DFT results

When a dilute Zn solute in Cu3Sn (P63/mmc) is calculated with r2SCAN, the Cu-site substitutional solution enthalpy of Zn is 0.11 eV, the solution energy of Zn on the Cu site at saturation is 0.42 eV, the relaxation volume of Zn on the Cu site is 3.2 Å^3 and the binding energy E_bind of the Zn–vacancy pair (Zn on the Cu sublattice) is 0.40 eV.